First-principles data

| Crystal | Case | Method | Shortest intracluster Sn–Sn distance [Å] | Shortest bond length to surface H [Å] | Overall charge state of the cluster from Bader charge analysis [e] | Σm_Hirshfeld over the cluster atoms (spin only) [Bohr magnetons] | Adhesion energy of the cluster to the support, without cluster relaxation energy (positive = attractive) [eV] |
|---|---|---|---|---|---|---|---|
| 6-atom Sn cluster on H-covered Si(100)-(2×1), each dimer atom bearing one H | lowest flat-lying form | r2SCAN+rVV10 | 2.80 | 2.60 | 0.13 | 1.9 | 0.67 |